DFT results

the reaction cyclo[CH(O)CHCHCHCH]* → (Cp)* + O* on Ru(10-15)
functional: harmonic transition-state theory on optB88-vdW//rev-vdW-DF2
remark: the same calculation in rev-vdW-DF2 missed its lab check on barriers
log10 of the forward rate constant in s⁻¹ (200 °C): 11.0
log10 of the forward rate constant in s⁻¹ (300 °C): 11.3
log10 of the forward rate constant in s⁻¹ (400 °C): 11.6
log10 of the backward rate constant in s⁻¹ (300 °C, per site at unit coverages): -1.9

MoO₂F₂* + BH₂* → MoO₂F* + BH₂F* on Mo(110)
functional: harmonic transition-state theory on r²SCAN+rVV10//rev-vdW-DF2
remark: the same calculation in rev-vdW-DF2 missed its lab check on barriers; the saddle is only one stage's, and another may be higher; DFT didn't follow the whole path
log10 of the forward rate constant in s⁻¹ (200 °C, per site at unit coverages): 3.5
log10 of the forward rate constant in s⁻¹ (300 °C, per site at unit coverages): 5.1
log10 of the forward rate constant in s⁻¹ (400 °C, per site at unit coverages): 6.2
log10 of the backward rate constant in s⁻¹ (300 °C, per site at unit coverages): 5.6